DFT results

r²SCAN+rVV10 gives Al₄C₃(0001) [R3̄m] covered by Nb₂₁S₈(100) [I4/m] (remark: this method failed a lab check: work of separation) a work of separation (WoS) of 1.85 J m-2. r²SCAN+rVV10 gives the Pt(001)/baddeleyite-type ZrO₂(1̄11) interface (remark: this method failed a lab check: a work of adhesion's change between two substrates) an interfacial cleavage energy of 1.39 J m-2, a work of adhesion Wad (at most 2γ_metal) of 1.39 J m-2 and a contact angle of 116 deg.